First-principles data

1. thortveitite-type As2Mg2O7, +1% axial strain in the [100] direction: DFT (PBE) longest As bond length in the first coordination shell 1.744 Å, avg. transverse strain εT -0.266 %
2. As2Zr (Pnma), biaxial ε∥ = +3%, (100) plane: DFT (PBE) longest As bond length in the first coordination shell 3.100 Å, (100) out-of-plane strain -2.049 %